Crystal & Space group & Functional & N(E$_{F}$) including spin-orbit coupling [per eV per atom] \\
\hline
Ba3LaHf2O9 & P-3m1 & DFT (r2SCAN) & 0.64 \\